DFT-r2SCAN predicts that tetragonal bismuthyl chloride has an ε_elec from r2SCAN of 5.42.
DFT-r2SCAN gives Bi2Cd3OF10 (C2) an ε_elec from r2SCAN of 3.22.
DFT-r2SCAN predicts that Cu3TaSe2S2 (F-43m) has an ε_elec from r2SCAN of 6.22.
DFT-r2SCAN predicts that Ba2WMoO8 (I-4) has an ε_elec from r2SCAN of 3.32.
DFT-r2SCAN gives Tl3MgCdTa3O14 (R-3m) an ε_elec from r2SCAN of 6.19.
DFT-r2SCAN gives Sc4Se3SCl4 (Pm) an ε_elec from r2SCAN of 4.74.
DFT-r2SCAN predicts that BaYAgSe3 (Cmcm) has an ε_elec from r2SCAN of 6.50.
DFT-r2SCAN gives Mg3Zn12GeF32 (C2) an ε_elec from r2SCAN of 2.45.
DFT-r2SCAN predicts that ZnInAsTe (Pmn21) has an ε_elec from r2SCAN of 9.91.
In experiments on CdSnP2 (I-42d), the electronic permittivity is 10 (chalcopyrite). DFT-r2SCAN predicts that chalcopyrite CdSnP2 (I-42d) has an ε_elec from r2SCAN of 10.58.
DFT-r2SCAN predicts that BaSrW2O8 (I-4) has an ε_elec from r2SCAN of 3.30.
DFT-r2SCAN gives GeSiSe3 (P21/c) an ε_elec from r2SCAN of 7.68.
DFT-r2SCAN gives K16Cd8Te15 (P1) an ε_elec from r2SCAN of 4.69.
DFT-r2SCAN predicts that CdZrO3 (Pnma) has an ε_elec from r2SCAN of 4.89.
DFT-r2SCAN gives KCuU2V2O12 (Pc) an ε_elec from r2SCAN of 4.98.
DFT-r2SCAN gives InAsO4 (indium(III) arsenate) (Cmcm) an ε_elec from r2SCAN of 3.44.
DFT-r2SCAN gives KAsF6 (R-3) an ε_elec from r2SCAN of 1.97.
DFT-r2SCAN predicts that Sr9Bi4O3 (I4mm) has an ε_elec from r2SCAN of 7.75.
DFT-r2SCAN gives CsLuO2 (P63/mmc) an ε_elec from r2SCAN of 3.94.
DFT-r2SCAN gives Cd3Zn7Cl16 (P21/m) an ε_elec from r2SCAN of 3.48.
DFT-r2SCAN gives Al3Si33BC36 (Cm) an ε_elec from r2SCAN of 6.73.
DFT-r2SCAN gives HfTiRu4Ge2 (R-3m) an ε_elec from r2SCAN of 30.47.
DFT-r2SCAN predicts that TaBO4 (tantalum borate) (I41/a) has an ε_elec from r2SCAN of 5.30.
DFT-r2SCAN gives KBiO3 (potassium bismuthate) (R-3) an ε_elec from r2SCAN of 3.74.
DFT-r2SCAN predicts that MgCdGe2N4 (Pc) has an ε_elec from r2SCAN of 5.20.
DFT-r2SCAN predicts that RaBiO2(BO3) (P-62c) has an ε_elec from r2SCAN of 3.85.
DFT-r2SCAN predicts that Na8HgTe4 (P4/mmm) has an ε_elec from r2SCAN of 5.11.
DFT-r2SCAN gives niobium trisulfide-I an ε_elec from r2SCAN of 9.46.
DFT-r2SCAN predicts that YCuI4 (C2/m) has an ε_elec from r2SCAN of 4.57.
DFT-r2SCAN predicts that Sr10PbBi4HfO24 (P-1) has an ε_elec from r2SCAN of 4.58.
DFT-r2SCAN gives In2Se2S (I41md) an ε_elec from r2SCAN of 4.93.
DFT-r2SCAN gives Al2Te3 (aluminium telluride) (Cc) an ε_elec from r2SCAN of 7.29.